First-principles data

Compound  Space group  Method  Remark  Bulk modulus [GPa]
Al2In2AsSb3  C2  PET-OMat-S (machine-learned potential)  -  45
KCdTlCl6  P312  DFT-LDA  doubtful: it relaxed to a cell whose proportions differ from the given one's by over 8%  22
CaNiAuSi$_2$  I$\bar{4}$m2  PET-OMat-S (machine-learned potential)  -  102
TiHf$_2$O$_6$  P$\bar{3}$1m  DFT (PBEsol)  -  217
Hf$_3$Ge$_3$N$_8$  R$\bar{3}$m  SevenNet-l3i5 (machine-learned potential)  -  184
SrGaN  P4/nmm  optB88-vdW  -  61
CaCN2  C2/m  DFT (PBEsol)  -  75
Mn4AlIn3  I4/mmm  DFT (PBEsol)  -  113
CaAl$_3$Au$_4$  P4/mmm  DFT (PBEsol)  -  103
Co$_2$ZnGe$_2$  P$\bar{3}$m1  DFT (PBEsol)  -  157
PbMgSnS$_3$  P3m1  MACE-MPA-0 (machine-learned potential)  -  56
RbLiPtF$_6$  P312  DFT (PBEsol)  -  26